DFT results

crystal; symmetry; functional; result
SrPd2Al9; P6/mmm; r2SCAN meta-GGA; "occupation n_4d per Pd atom 9.3; centroid of the occupied Pd 4d PDOS (EF = 0) -5.62 eV; occupation n_3p per Al atom 2.2; centroid of the occupied Al 3p PDOS (EF = 0) -4.02 eV"
Sc₂RuIrGa₄; Amm2, No. 38; r2SCAN meta-GGA; "occupation n_3d per Sc atom 1.7; centroid of the occupied Sc 3d PDOS (EF = 0) -2.14 eV; occupation n_4d per Ru atom 7.5; centroid of the occupied Ru 4d PDOS (EF = 0) -2.06 eV; occupation n_5d per Ir atom 8.1; centroid of the occupied Ir 5d PDOS (EF = 0) -2.86 eV"
TiMoPt₂; P4/mmm, No. 123; r2SCAN meta-GGA; "occupation n_3d per Ti atom 2.8; centroid of the occupied Ti 3d PDOS (EF = 0) -2.14 eV; occupation n_4d per Mo atom 5.3; centroid of the occupied Mo 4d PDOS (EF = 0) -2.45 eV; occupation n_5d per Pt atom 8.8; centroid of the occupied Pt 5d PDOS (EF = 0) -4.28 eV"
YCrSnO₆; Cc, No. 9; r2SCAN+U; "occupation n_4d per Y atom 1.0; VBM-referenced center of mass of the occupied Y 4d partial DOS -2.99 eV; occupation n_3d per Cr atom 3.8; VBM-referenced center of mass of the occupied Cr 3d partial DOS -3.65 eV; occupation n_5s per Sn atom 0.6; VBM-referenced center of mass of the occupied Sn 5s partial DOS -6.23 eV"
Zr₃Pd₄Bi₂Sb₂; I4̄2m, No. 121; r2SCAN meta-GGA; "occupation n_6p per Bi atom 3.6; VBM-referenced center of mass of the occupied Bi 6p partial DOS -2.91 eV; occupation n_5s per Sb atom 1.6; VBM-referenced center of mass of the occupied Sb 5s partial DOS -9.48 eV; occupation n_5p per Sb atom 3.7; VBM-referenced center of mass of the occupied Sb 5p partial DOS -2.61 eV"
beta-SnWO₄; -; r2SCAN meta-GGA; "occupation n_2p per O atom 4.8; VBM-referenced center of mass of the occupied O 2p partial DOS -3.22 eV"
Hf₅RhSb₂; I4/mcm, No. 140; r2SCAN meta-GGA; "occupation n_5d per Hf atom 3.1; centroid of the occupied Hf 5d PDOS (EF = 0) -2.11 eV; occupation n_4d per Rh atom 8.2; centroid of the occupied Rh 4d PDOS (EF = 0) -3.25 eV; occupation n_5s per Sb atom 1.4; centroid of the occupied Sb 5s PDOS (EF = 0) -10.63 eV"
C₁₅H₉BrClF₄IO₃; P1̄, No. 2; r2SCAN+rVV10; "occupation n_2p per C atom 2.6; VBM-referenced center of mass of the occupied C 2p partial DOS -5.04 eV; occupation n_1s per H atom 0.7; VBM-referenced center of mass of the occupied H 1s partial DOS -5.81 eV; occupation n_2p per O atom 4.5; VBM-referenced center of mass of the occupied O 2p partial DOS -4.49 eV"
K₂Mn₃(SO₄)₃(OH)₂·2H₂O; Cmc2₁, No. 36; r2SCAN+U; "occupation n_3p per K atom 6.0; VBM-referenced center of mass of the occupied K 3p partial DOS -12.68 eV; occupation n_3d per Mn atom 5.2; VBM-referenced center of mass of the occupied Mn 3d partial DOS -2.12 eV; occupation n_1s per H atom 0.3; VBM-referenced center of mass of the occupied H 1s partial DOS -7.91 eV"
Fe₁₂GaSi₃; R3̄m, No. 166; r2SCAN meta-GGA; "occupation n_3d per Fe atom 6.9; centroid of the occupied Fe 3d PDOS (EF = 0) -2.51 eV; occupation n_4s per Ga atom 1.3; centroid of the occupied Ga 4s PDOS (EF = 0) -7.95 eV; occupation n_4p per Ga atom 2.8; centroid of the occupied Ga 4p PDOS (EF = 0) -4.01 eV"
TiPd4Zn3; Pmma; r2SCAN meta-GGA; "occupation n_3d per Ti atom 2.8; centroid of the occupied Ti 3d PDOS (EF = 0) -2.41 eV; occupation n_4d per Pd atom 9.4; centroid of the occupied Pd 4d PDOS (EF = 0) -3.55 eV; occupation n_3d per Zn atom 10; centroid of the occupied Zn 3d PDOS (EF = 0) -7.46 eV"
C₁₀H₆N₂O₄; C2/c, No. 15; r2SCAN+rVV10; "occupation n_2p per C atom 2.6; VBM-referenced center of mass of the occupied C 2p partial DOS -4.74 eV; occupation n_1s per H atom 0.7; VBM-referenced center of mass of the occupied H 1s partial DOS -5.72 eV; occupation n_2p per O atom 4.5; VBM-referenced center of mass of the occupied O 2p partial DOS -3.21 eV"
Cs4AuI2Br; P2/m; r2SCAN+rVV10; "occupation n_5p per Cs atom 6.0; VBM-referenced center of mass of the occupied Cs 5p partial DOS -7.30 eV; occupation n_5d per Au atom 10; VBM-referenced center of mass of the occupied Au 5d partial DOS -1.06 eV; occupation n_5p per I atom 5.7; VBM-referenced center of mass of the occupied I 5p partial DOS -0.79 eV"
Sr₂LaIn₂Sb₄; C2/m, No. 12; r2SCAN+rVV10; "occupation n_5s per Sb atom 1.6; centroid of the occupied Sb 5s PDOS (EF = 0) -9.59 eV; occupation n_5p per Sb atom 3.9; centroid of the occupied Sb 5p PDOS (EF = 0) -2.86 eV"
La₂Cu₃AgSn₄; P4̄m2, No. 115; r2SCAN meta-GGA; "occupation n_4d per Ag atom 9.7; centroid of the occupied Ag 4d PDOS (EF = 0) -5.35 eV; occupation n_5s per Sn atom 1.4; centroid of the occupied Sn 5s PDOS (EF = 0) -7.56 eV; occupation n_5p per Sn atom 3.0; centroid of the occupied Sn 5p PDOS (EF = 0) -2.79 eV"
AuSnTe; P2₁3, No. 198; r2SCAN+rVV10; "occupation n_5d per Au atom 9.6; centroid of the occupied Au 5d PDOS (EF = 0) -5.13 eV; occupation n_5s per Sn atom 1.7; centroid of the occupied Sn 5s PDOS (EF = 0) -6.99 eV; occupation n_5p per Sn atom 2.3; centroid of the occupied Sn 5p PDOS (EF = 0) -3.56 eV"
NaAgZrTe₃; P2₁/m, No. 11; r2SCAN+rVV10; "occupation n_5p per Te atom 4.6; VBM-referenced center of mass of the occupied Te 5p partial DOS -2.61 eV"
LiSbO₂; P2₁/c, No. 14; r2SCAN+rVV10; "occupation n_5s per Sb atom 1.4; VBM-referenced center of mass of the occupied Sb 5s partial DOS -5.82 eV; occupation n_5p per Sb atom 1.7; VBM-referenced center of mass of the occupied Sb 5p partial DOS -2.87 eV; occupation n_2p per O atom 5.1; VBM-referenced center of mass of the occupied O 2p partial DOS -2.23 eV"
C₄H₄CdCl₂N₆; C2/c, No. 15; r2SCAN+rVV10; "occupation n_4d per Cd atom 10; VBM-referenced center of mass of the occupied Cd 4d partial DOS -6.35 eV; occupation n_2p per C atom 2.5; VBM-referenced center of mass of the occupied C 2p partial DOS -5.81 eV; occupation n_2p per N atom 3.2; VBM-referenced center of mass of the occupied N 2p partial DOS -4.45 eV"
RbK₃Au₂Sb₂; Pm, No. 6; r2SCAN+rVV10; "occupation n_5s per Sb atom 1.7; VBM-referenced center of mass of the occupied Sb 5s partial DOS -8.47 eV; occupation n_5p per Sb atom 4.4; VBM-referenced center of mass of the occupied Sb 5p partial DOS -1.38 eV"
RbBe₂VF₈; R3̄, No. 148; r2SCAN+U; "occupation n_4p per Rb atom 6.0; VBM-referenced center of mass of the occupied Rb 4p partial DOS -8.47 eV; occupation n_3d per V atom 2.9; VBM-referenced center of mass of the occupied V 3d partial DOS -2.19 eV; occupation n_2p per F atom 5.6; VBM-referenced center of mass of the occupied F 2p partial DOS -4.35 eV"
La₃Np₂O₁₀; P1̄, No. 2; r2SCAN+U; "occupation n_5f per Np atom 3.5; VBM-referenced center of mass of the occupied Np 5f partial DOS -1.77 eV; occupation n_2p per O atom 4.6; VBM-referenced center of mass of the occupied O 2p partial DOS -2.57 eV"
C₁₃H₁₃ClO₅; C2, No. 5; r2SCAN+rVV10; "occupation n_2p per C atom 2.6; VBM-referenced center of mass of the occupied C 2p partial DOS -5.35 eV; occupation n_1s per H atom 0.6; VBM-referenced center of mass of the occupied H 1s partial DOS -5.72 eV; occupation n_2p per O atom 4.5; VBM-referenced center of mass of the occupied O 2p partial DOS -4.57 eV"
Li₃CmTe₃; R3̄, No. 148; r2SCAN+rVV10; "occupation number n_6d per Cm atom 2.0; occupation number n_5f per Cm atom 7.2; centroid of the occupied Cm 5f PDOS (VBM set to zero) -3.10 eV; occupation n_5s per Te atom 1.7; VBM-referenced center of mass of the occupied Te 5s partial DOS -10.07 eV; occupation n_5p per Te atom 4.9"
RhCuZnGa; F4̄3m, No. 216; r2SCAN meta-GGA; "occupation n_4s per Ga atom 1.2; centroid of the occupied Ga 4s PDOS (EF = 0) -7.74 eV; occupation n_4p per Ga atom 2.7; centroid of the occupied Ga 4p PDOS (EF = 0) -4.18 eV"
Mn₂Fe₄Ge₂C; Fmmm, No. 69; r2SCAN meta-GGA; "occupation n_3d per Mn atom 5.7; centroid of the occupied Mn 3d PDOS (EF = 0) -2.78 eV; occupation n_3d per Fe atom 6.7; centroid of the occupied Fe 3d PDOS (EF = 0) -2.70 eV; occupation n_4s per Ge atom 1.5; centroid of the occupied Ge 4s PDOS (EF = 0) -9.74 eV"
Rb3K3Se4S2; P-62m; r2SCAN+rVV10; "occupation n_4p per Rb atom 6.0; VBM-referenced center of mass of the occupied Rb 4p partial DOS -10.72 eV; occupation n_3p per K atom 6.0; VBM-referenced center of mass of the occupied K 3p partial DOS -13.72 eV; occupation n_4p per Se atom 4.8; VBM-referenced center of mass of the occupied Se 4p partial DOS -1.73 eV"
C6H38B2MgN18; R-3; r2SCAN+rVV10; "occupation n_1s per H atom 0.6; VBM-referenced center of mass of the occupied H 1s partial DOS -5.64 eV"
CsAgC₂; P4₂/mmc, No. 131; r2SCAN meta-GGA; "occupation n_5p per Cs atom 6.0; VBM-referenced center of mass of the occupied Cs 5p partial DOS -7.41 eV; occupation n_4d per Ag atom 9.7; VBM-referenced center of mass of the occupied Ag 4d partial DOS -2.70 eV; occupation n_2p per C atom 3.3; VBM-referenced center of mass of the occupied C 2p partial DOS -2.02 eV"
Sr₂Pt₄GaSn₃; P4̄m2, No. 115; r2SCAN meta-GGA; "occupation n_5d per Pt atom 9.1; centroid of the occupied Pt 5d PDOS (EF = 0) -3.40 eV; occupation n_4s per Ga atom 1.4; centroid of the occupied Ga 4s PDOS (EF = 0) -6.31 eV; occupation n_4p per Ga atom 2.2; centroid of the occupied Ga 4p PDOS (EF = 0) -3.14 eV"
Sr₆N₂Te₃; R3̄c, No. 167; r2SCAN+rVV10; "occupation n_2p per N atom 4.9; VBM-referenced center of mass of the occupied N 2p partial DOS -0.74 eV; occupation n_5s per Te atom 1.8; VBM-referenced center of mass of the occupied Te 5s partial DOS -10.65 eV; occupation n_5p per Te atom 5.4; VBM-referenced center of mass of the occupied Te 5p partial DOS -2.30 eV"
Cr₃PdB₃; Cmcm, No. 63; r2SCAN meta-GGA; "occupation n_3d per Cr atom 5.0; centroid of the occupied Cr 3d PDOS (EF = 0) -2.34 eV; occupation n_4d per Pd atom 9.0; centroid of the occupied Pd 4d PDOS (EF = 0) -4.67 eV; occupation n_2p per B atom 2.6; centroid of the occupied B 2p PDOS (EF = 0) -4.62 eV"